| crystal | symmetry | system | theory | remark | result |
|---|---|---|---|---|---|
| Mg2ScTiRh2Pt2 | P-42m | - | MS-B86bl | doubtful: it includes the strain energy of another functional's geometry | ΔE_mix vs. P-42m MgScRhPt and P-42m MgTiRhPt 11.64 meV atom⁻¹ |
| Al2GaO6Sc | P-3m1 | (10-10) facet, 10.9 Å thick film | GGA-PBEsol | - | calculated direct band gap 2.428 eV |
| As3B5Sb2 | C2 | (1 0 0) facet, 11.7 Å thick film | r²SCAN | - | γ_surf 1.7 J/m^2 |
| AsIn6P3Sb2 | Pm | N_P center (site 2 of 3), 1 in every 6 substituted | SevenNet-0 (machine-learned potential) | - | substitutional energy 1.7 eV |
| Ca3P3STe2Y3 | Cm | - | GLLB-SC | - | directionally averaged hole effective mass (harmonic mean) 0.481 m₀ |
| Ag8Ge | I4/mmm | - | PET-OMat-S (machine-learned potential) | - | Hill shear modulus 17.70 GPa; Young's modulus (Voigt–Reuss–Hill average) 49.64 GPa; second-order elastic constant C11 119.6 GPa; second-order elastic constant C12 53.95 GPa; second-order elastic constant C13 80.02 GPa; second-order elastic constant C33 92.73 GPa |
| AgMg2Y3 | P4/mmm | - | r2SCAN+SOC | doubtful: it includes the strain energy of another functional's geometry | ΔHf -0.2 eV atom⁻¹ |
| AlIn3PSb3 | R3m | Bi_Sb center (next to 1 Al and 3 In), 8.33% Bi doping | r²SCAN | - | N(E) within ~0.4 eV of EF 0.054 states/eV per atom |